Computed values

N12-SX run on Mg3CdO4 in Cmmm finished: me* = 0.34 m₀
vdW-DF3-opt1 run on W3MoO12 in I4mm (remark: doubtful) finished: me* = 0.24 m₀
rMS-RPBEl run on C6H8Cl2N2Ni in P2/c finished: me* = 2.48 m₀
r2SCAN meta-GGA run on Y2SiO5 in Pnma finished: me* = 0.52 m₀
DFT (PBEsol) run on yttrium scandium indium nitride (YSc2InN4) in Cm finished: me* = 0.41 m₀
DFT-LDA run on CO2 in Pnma, at 0.5 GPa finished: me* = 0.99 m₀
DFT (PBEsol) run on copper zinc gallium sulfide (Cu2ZnGa2S5) in Cm, under biaxial strain of +2.4% in the (010) plane finished: me* = 0.11 m₀
DFT (PBEsol) run on coesite (SiO2), under biaxial strain of -1.6% in the (010) plane finished: me* = 0.47 m₀ [experiment: SiO2 (amorphous): electron mass 0.5 m_e (film, tunnelling effective mass, thermally grown thin oxide, Fowler-Nordheim tunnelling)]
DFT-LDA run on GeSn3O8 in P2/m finished: me* = 0.18 m₀
HSE06 hybrid DFT run on KNbO3 in Pm-3m, at 12 GPa finished: me* = 0.39 m₀
DFT-LDA run on Cu2MgSiSSe3 in Cm finished: me* = 0.14 m₀
SCAN run on BeCd3TeS3 in Amm2 finished: me* = 0.17 m₀
rVV10 run on C6H12N2PdS4 in P-1 (remark: doubtful) finished: me* = 5.28 m₀
r2SCAN+D3(BJ) run on C7H5NS5 in P-1, -1% uniaxial strain along [100] finished: me* = 1.67 m₀
r2SCAN meta-GGA run on MgPb4Se5 in R-3m finished: me* = 0.24 m₀
GLLB-SC run on corundum-type In2O3, applied [0001]–[1-100] shear of +2.25% (remark: doubtful: the differences between the cells may be largely numerical noise or rounding) finished: me* = 0.23 m₀ [experiment: unstrained In2O3 (cubic, Ia-3): electron mass 0.3 m_e]
DFT (PBEsol) run on MgAgAlSe3 in Cm finished: me* = 0.14 m₀
HSE06 hybrid DFT run on Mg2HfZrN4 in P2/m, +2% biaxial strain in the (001) plane, other dimensions held (remark: doubtful) finished: me* = 0.37 m₀
HSE06+D3 run on SiF4 in C2/c finished: me* = 0.64 m₀
HSE06+D3(BJ) run on C18H18Cl2N2O2 in P-1, under biaxial strain of -2% in the (010) plane finished: me* = 3.19 m₀
DFT (PBEsol) run on CdLa2MnO6 in R3, R3 order with 57% unlike pairs finished: me* = 2.88 m₀
r2SCAN+rVV10 run on mercury manganese fluoride (HgMnF6) in C2/m (remark: doubtful) finished: me* = 2.22 m₀
DFT (PBEsol) run on CsPo in Pbam, under biaxial strain of +3% in the (001) plane finished: me* = 0.64 m₀
DFT (PBEsol) run on yttrium lutetium aluminum oxide (YLuAl2O6) in P-3m1 finished: me* = 0.38 m₀
rVV10 run on C6I6 in P21/c, -1.5% biaxial strain in the (001) plane finished: me* = 0.57 m₀
DFT (PBEsol) run on tungsten oxide (WO3) in P-421m (remark: doubtful) finished: me* = 0.33 m₀ [experiment: WO3 (P21/c): electron mass 0.9 m_e (298 K, approximate value)]
DFT-LDA run on C8H21NO4Te in P-1 (remark: doubtful) finished: me* = 2.38 m₀
r2SCAN+D3(BJ) run on CSe2 in Pbcn (remark: doubtful) finished: me* = 1.11 m₀
HSE06 hybrid DFT run on Na2SiMoN4 in I-4, fixed Na2GeMoN4 cell finished: me* = 1.69 m₀
DFT (PBEsol) run on Al2SSe2 in Cc, ε_[001] = +1%, uniaxial finished: me* = 0.22 m₀
DFT (PBEsol) run on CaGeS2 in Fd-3m finished: me* = 0.33 m₀
SCAN run on Ga2ScB3N6 in P-62m, fixed Ga2AlB3N6 cell (remark: doubtful) finished: me* = 1.35 m₀